First-principles data

aqueous conversion of [Sr(H2O)9]²⁺ (tricapped trigonal prismatic, singlet) to [Sr(H2O)8]²⁺ (square antiprismatic, singlet), balanced by liquid water | ωB97M-V/SMD//B3LYP-D4 with no outer waters (remark: not checked against measurements) | ΔG° at 25 °C 1.1 kJ/mol
adsorbate-free Rh(111), Cl atom (bonded to Si; one of 2 alike) of intact adsorbed Si2Cl6, coverage 1.01 per nm² | r2SCAN on r2SCAN+rVV10 geometries (remark: at best metastable, as a reacted form is lower; a charge-transfer final state, so the main line may lie higher) | QTAIM charge of Cl in the presence of the core hole, including the hole's charge -0.07 e | ΔN_Bader of the adsorbate (core-hole state minus ground state, overestimates charge transfer) 0.81
amorphous InGaZnO₄ (a-InGaZnO₄), O atom (neighbours Zn at 2.03 Å (which has 5 O), In at 2.16 Å (5 O), Zn at 2.17 Å (5 O), In at 2.27 Å (5 O); 2.69 Å from the defect) at interstitial H (charge -1; as H on metal; nearest metals In at 1.9 Å, In at 2.0 Å, Zn at 3.3 Å, Zn at 3.3 Å and Ga at 3.3 Å) | LAK ΔSCF on r2SCAN geometries (remark: not checked against measurements; a learned potential made the glass; usually not the lowest form at this charge; without the cell's charged background, about 0.2 eV higher per unit of positive charge) | oxygen 1s core-level binding energy minus its mean value in the film without defects -0.92 eV
H/Si(110) surface, H-covered everywhere but the reaction site, reaction SiH3CH3(g) → SiH2CH3* + H* (dissociative adsorption) at two bonded surface atoms (bare Si and bare Si), 1.25 nm² cell | transition-state theory on HSE06-D3(BJ)//r2SCAN+rVV10 (remark: r2SCAN+rVV10 missed its lab check on barriers) | log₁₀ of the rate of crossing the barrier from the gas, per free site, in s⁻¹, at p = 1 Torr and T = 400 °C 2.6 | log₁₀ of the rate of crossing the barrier from the gas, per free site, in s⁻¹, at p = 1 Torr and T = 600 °C 2.4 | log₁₀ of the rate of crossing the barrier from the gas, per free site, in s⁻¹, at p = 1 Torr and T = 800 °C 2.3 | log₁₀ of the rate of crossing the barrier from the gas, per free site, in s⁻¹, at p = 1 Torr and T = 1000 °C 2.3 | log10 k (s⁻¹) for barrier crossing from the adsorbed state, 400 °C 9.5 | log10 k (s⁻¹) for barrier crossing from the adsorbed state, 600 °C 10.1
amorphous silicon oxycarbide with 9% C and no H (modelled as Si42C10O64), reaction Si-C + HF → Si-F + H-C of one molecule with one Si-C bond, at one 2.05 Å bond picked for a low transition state, with the attacked Si bonded to 2 O and 2 C, and the leaving C to 4 Si at angles of 100°, 101° and 113° to the bond, with the molecule beside it, before it reacts | r2SCAN+rVV10 (remark: the glass is a bond-switching model) | d(Si–C) between the attacked and leaving atoms 2.04 angstrom | separation between the Si under attack and the incoming molecule's F 3.90 angstrom | distance between the F of the molecule and the transferred H 0.95 angstrom | leaving C–transferred H separation 4.41 angstrom
substitutional Mg at the Nb site 4.1 Å below the Si-terminated NbSi₂(10-12) surface | rev-vdW-DF2 | height of the magnesium atom over the uppermost atoms of the pristine surface -4.08 angstrom | displacement Δr of Mg from its nominal lattice site 0.06 angstrom | shortest Mg–Si distance 2.66 angstrom | shortest Mg–Nb distance 3.14 angstrom | Bader charge on Mg 1.54 e | maximum displacement of the host atoms 0.16 angstrom
the reaction SiI2OCH3* → SiIOCH3* + I* on Si-terminated TaSi2(10-12) | rev-vdW-DF2 | Si–I distance in the transition state, breaking bond 2.96 angstrom | modulus of the imaginary harmonic frequency of the transition structure on a rigid slab 32 cm^-1 | Bader charge on the adsorbate in the transition state (net) -0.55 e | ZPE(TS) − ZPE(reactant state) 0.00 eV
O vacancy with 2 added F atoms near the amorphous HfO₂/amorphous InGa₃Zn₂O₈ interface, 2.5 Å into the amorphous InGa3Zn2O8 from interface 1 | r²SCAN (remark: one site in one model; includes a wider rearrangement of the stack; a lower structure may be missing; not checked against measurements) | total binding energy with respect to 2 isolated F atoms (positive = stable), Fermi level at the a-InGa₃Zn₂O₈ valence band edge 5.43 eV | binding energy of 2 F relative to free atoms (positive = bound), with the Fermi level at midgap of amorphous InGa₃Zn₂O₈ 7.14 eV | Eb relative to 2 free F atoms (positive if bound), EF at the CBM of a-InGa₃Zn₂O₈ 8.85 eV
amorphous In-Ga oxide (In:Ga = 3:1), O atom (bonded to 4 In; 2.51 Å from the defect) at interstitial H (charge +1; as a hydroxyl; nearest metals In at 2.6 Å, In at 2.7 Å, In at 2.8 Å, In at 2.9 Å and In at 3.0 Å) | r²SCAN (remark: not checked against measurements; a learned potential made the glass; includes a lasting rearrangement of the glass; without the cell's charged background, about 0.2 eV higher per unit of positive charge; with the core hole its sign may differ) | O 1s binding energy shift in the initial-state approximation, relative to the O mean in the pristine film 0.23 eV | initial-state O 1s core-level binding energy shift relative to the same atom in the defect-free structure -0.09 eV
amorphous HfO2 with 6.7 OH per nm², reaction O-H* + HfCp(NMe2)3 → O-Hf(C5H5)(NMe2)2* + HNMe2 (HfCp(NMe2)3 = (cyclopentadienyl)tris(dimethylamido)hafnium) at a full inhibitor layer of butanoic acid (bound by nPrCOOH + OH* → C4H7O2* + H2O; 5.0 per nm²), 1.19 nm² cell | optB88-vdW//r2SCAN+rVV10 (remark: not checked against measurements; from a constrained structure, not a true saddle; one patch of a glass that a learned potential made) | transition-state energy relative to the separated reactants 7.97 eV | Ea from the adsorbed state 9.04 eV | ETS(inhibited) − ETS(uninhibited), each at its best site 9.71 eV
a-SiO₂ (4.1 Si-CH₃/nm²), C atom (in a molecule with no bond to the surface; bonded to 3 H and C) of intact adsorbed Si(nPr)(OMe)3, coverage 0.69 per nm² | HSE06 ΔSCF on r2SCAN+rVV10 geometries (remark: not checked against measurements; one small patch, and a learned potential made the glass) | core-level C 1s binding-energy shift (relative to C bonded to 3 H and C in gaseous Si(nPr)(OMe)3) -0.98 eV
intermediate 2 of Si(NH₂)F₂-NH₂ + H2O (Si–N scission, H₃PO₄-assisted, aqueous, silicon nitride cluster model), 3 further explicit waters, etchant at 1 mol/L, associative path; at this point: adduct | B3LYP-D4/C-PCM | length of the Si–N bond to the leaving group 1.897 angstrom | d(Si–O) of the new bond 1.636 angstrom | angle between the newly bound group and the leaving group at the reaction center 93 degrees
amorphous Si₃N₄, surface groups: 4.3 NH₂/nm² + 4.3 NH/nm², reaction N-H* + MoO2Cl2 → N-MoO2Cl* + HCl at a full inhibitor layer of CF3COOH (bound by CF3COOH + NH2* → C2O2F3* + NH3; 3.4 per nm²), less one molecule per cell,, 1.16 nm² cell | HSE06-D3(BJ)//r2SCAN+rVV10 (remark: not checked against measurements; its edge-sharing tetrahedra may be unusually reactive; one patch of a glass that a learned potential made; the slab has a lower form) | transition-state energy relative to the separated reactants 0.00 eV | Ea from the adsorbed state 1.02 eV | reaction energy to the adsorbed products, relative to the separated reactants -0.02 eV | reaction energy including product desorption, relative to the separated reactants 0.06 eV
GaN with 25% cation-site Gd doping in the layered-hexagonal (h-BN-type) phase, layers held planar, stress-free, one quasi-random Ga36Gd12N48 cell | LDA (remark: not checked against measurements) | total energy relative to the wurtzite structure 318.4 meV per formula unit
dissociation of adsorbed HCOOH into adsorbed COOH and H on F-precovered Mo(110) (10.7 F atoms per nm²), 1.12 nm² cell | harmonic transition-state theory on r2SCAN+rVV10//rev-vdW-DF2 (remark: the same calculation in rev-vdW-DF2 missed its lab check on clean surfaces' barriers; the layer has a lower arrangement that the search missed; the barrier may be too high, as the path starts above the reactants' lowest state; the layer rearranges into a higher form than its reference, and a lower one may exist; any barrier to entering the layer is left out) | log10(reaction probability per collision from the gas) at 300 °C, site blocking by the layer ignored 0.0
amorphous In-Ga oxide (In:Ga = 1:2), In atom (with a share of the trapped electrons; neighbours O at 2.10, 2.17, 2.18, 2.23 and 2.38 Å; nearest metal Ga at 3.06 Å; 2.55 Å from the defect) at interstitial H (charge -1; as a hydroxyl; nearest metals Ga at 2.5 Å, In at 2.6 Å, Ga at 2.7 Å, In at 2.7 Å and In at 3.5 Å) | r²SCAN (remark: not checked against measurements; a learned potential made the glass; metals trap two of the electrons, and in HSE06 such forms are almost never as stable as charge +1; includes a lasting rearrangement of the glass; without the cell's charged background, about 0.2 eV higher per unit of positive charge; with the core hole its sign may differ) | In 1s binding energy shift in the initial-state approximation, relative to the In mean in the pristine film 0.07 eV | initial-state In 1s core-level binding energy shift relative to the same atom in the defect-free structure 0.35 eV
gas-phase reaction GeF → Ge + F | ωB97M(2)//PBE0-D3(BJ) | ΔH_diss(298 K) of the bond 506.5 kJ/mol
HCHO(a) → HCO(a) + H(a) on the W(110) facet | harmonic transition-state theory on rev-vdW-DF2 (remark: this method missed its lab check on barriers) | log10 of the forward rate coefficient in s⁻¹ at 200 °C 10.6 | log10 of the forward rate coefficient in s⁻¹ at 300 °C 11.1 | log10 of the forward rate coefficient in s⁻¹ at 400 °C 11.4 | log₁₀(k_−1/s⁻¹), reverse step, per site with θ = 1 for each reacting adsorbate, T = 300 °C 5.0 | log10 of the reactive uptake coefficient per gas-surface collision at T = 300 °C 0.0
the reaction Ru(Me-amd)(CO)* → Ru(Me-amd)* + CO* on Ru(10-11), Me-amd: N,N'-dimethylacetamidinate | rev-vdW-DF2 | Ru–C distance in the transition state, breaking bond 2.92 angstrom | modulus of the imaginary harmonic frequency of the transition structure on a rigid slab 50 cm^-1 | Bader charge on the adsorbate in the transition state (net) -0.89 e | ZPE(TS) − ZPE(reactant state) -0.03 eV
zirconium trialuminide (Al₃Zr) (space group Pm-3m, cubic) | r²SCAN (remark: not checked against measurements) | energy of formation of a Schottky defect per formula unit in the dilute limit 2.66 eV | E_f of an antisite pair at infinite separation 2.70 eV | EFP(Al) for a non-interacting vacancy and interstitial 4.05 eV | EFP(Zr) for a non-interacting vacancy and interstitial 4.14 eV
pristine C54 TiSi₂(001), surface Ti atom (bonded to 7 Si, and to N and Ta of the adsorbate; 0.1 Å above the adsorbate-free surface's top heavy atom) beside reacted Ta(NtBu)(NEt2)3 (split into C12H29N3Ta (on Si and Ti) and C4H10N (on Si and Ti)), coverage 0.64 per nm² | RPBE ΔSCF on r2SCAN+rVV10 geometries (remark: its lab check passed, but had no case like this; the thin slab distorts; the surface is metastable, as it has a lower form; other products may be lower) | ΔEB(Ti 2p3/2) relative to the substrate line 0.51 eV
CH₃C(CH)CH₃ adsorbate on γ-phase TiAl(110) with Al termination | optB88-vdW//rev-vdW-DF2 (remark: the same calculation in rev-vdW-DF2 missed its lab check) | formation energy with CH₄(g) and H₂(g) as reference states 3.00 eV
a-TiO₂ with an OH site density of 4.1 sites/nm², reaction C6H11O* + H2O → C6H12O + OH* at a full inhibitor layer of 3-hexyne (bound by hexyne + H* → C6H11*; 2.7 per nm²), 1.46 nm² cell, gas at 10 Pa | transition-state theory on optB88-vdW//r2SCAN+rVV10 (remark: r2SCAN+rVV10 missed its lab check on layers' densities and losses; one patch of a glass that a learned potential made) | Arrhenius Ea of the reaction from the adsorbed state at 250 °C 0.83 eV | lg(k/s⁻¹) for the reaction starting from the adsorbed state, 250 °C 4.2 | log10(k_−1/s⁻¹) for the reverse step at 250 °C 10.6 | Arrhenius-form activation energy for release of the gaseous product from the surface at 250 °C 0.73 eV | lg(k_des/s⁻¹) for gaseous product desorption, T = 250 °C 10.8 | log10 of the reaction probability at 250 °C -5.7
ScF₃(100) surface at a six-coordinate site, reaction Sc(acac)* + 2 F* → Sc vacancy + ScF2(acac)(g) at a top Sc atom (originally bonded to 6 F), 1.62 nm² cell | HSE06-D3(BJ)//r2SCAN+rVV10 (remark: not checked against measurements; includes a rearrangement of the surface; the vacancy's form may be peculiar to r2SCAN+rVV10) | desorption energy of the etching product 5.07 eV
gas-phase ion-pair formation e⁻ + In(NHMe) → In⁺ + NHMe⁻ + e⁻ | ωB97M-V//ωB97X-D3(BJ) (remark: not checked against measurements) | thermodynamic threshold (T = 0 K) 8.04 eV
zirconium disilicide (ZrSi₂) (space group Cmcm, orthorhombic), (130) surface plane, outer planes as cut: Zr/Si/Si/Zr at depths of 0.0/0.1/1.0/1.1 Å, axes: 3.7 × 14.8 × 3.7 Å | RPBE//rev-vdW-DF2 (remark: not checked against measurements) | γ_surf (at mid-range chemical potentials) 1.62 J/m2
isolated neutral Br–Os atom pair, lowest electronic state found, relative to the separate atoms | scalar-relativistic r2SCAN (remark: not checked against measurements; lacks spin-orbit coupling, which matters here) | pair interaction energy at an interatomic distance of 1.8 Å 1.274 eV | pair interaction energy at an interatomic distance of 2 Å -2.204 eV | pair interaction energy at an interatomic distance of 2.2 Å -3.185 eV
24-formula-unit anatase TiO₂ cell containing 2 In_Ti and 1 oxygen vacancy (V_O), lowest arrangement found, stress-free, space group Pmm2, the ideal anatase cell's axes a ≤ b | LDA (remark: not checked against measurements; includes local shifts around the defects) | polar displacement parallel to a averaged over titanium sites 0.000 angstrom | average polar displacement of Ti along b 0.000 angstrom | mean polar displacement Δ_Ti along c 0.009 angstrom | ionic polarisation using formal charges 1.3 μC/cm2
an O vacancy near the interface of Hf0.5Zr0.5O2/SiO2 on Si(001), 2.8 Å into the amorphous Hf0.5Zr0.5O2 from interface 3, the second interface of SiO2 with Hf0.5Zr0.5O2, at a site bonded to 1 Hf + 3 Zr | TASK (remark: one site in one model; a metastable level in HSE06; the same calculation in HSE06 missed its lab check) | E(+1/0) − EV, with EV of Si 0.17 eV
C11b tungsten disilicide, r2SCAN structure | LAK | G/A (ballistic) across (001) 0.127 ×10¹⁵ S/m² | G/A (ballistic) across (100) 0.126 ×10¹⁵ S/m² | G/A (ballistic) across (110) 0.129 ×10¹⁵ S/m² | G/A (ballistic) across (101) 0.140 ×10¹⁵ S/m² | G/A (ballistic) across (111) 0.135 ×10¹⁵ S/m²
the gas-phase reaction CoCl3 → CoCl2 + Cl | PBE0-D3(BJ) | ΔH_diss(298 K) of the bond 187.7 kJ/mol | ΔrS(298 K, 1 bar) 112 J/(mol K)
interstitial H in amorphous In-Ga-Zn oxide (In:Ga:Zn = 2:1:3), mean over O sites bonded to 2 Ga + 1 Zn | r²SCAN (remark: a learned potential made the glass; not checked against measurements) | energy relative to the average O site, charge +1 0.22 eV